First-principles data

WC run on Pd2 Y1 Zn1 (Pmma, #51) (remark: doubtful: it includes the strain energy of another functional's geometry) finished: ΔEf = -0.67 eV atom⁻¹
DFT-PBEsol run on Ce2IrRh5B2 (I4/mmm) finished: mass per unit volume = 11.42 g/cm^3, average distance from each atom to its closest neighbor = 2.261 Å, a = 5.929 Å, lattice constant c = 8.343 Å, Ir-site bond length averaged over the 2 nearest neighbours = 2.100 Å
DFT (LDA) run on Se3 Te1 Ti1 Zr1 (Cm, #8) finished: theoretical bandgap energy = 0.00 eV
BEEF-vdW run on C8 Co1 Fe1 La6 (P-1, #2) finished: density of states within about 0.4 eV of the Fermi energy = 0.453 states/eV per atom